RbTlBi2O4 (C2) / PBE / average nearest-neighbor distance at the 6-coordinate Tl site 3.055 Å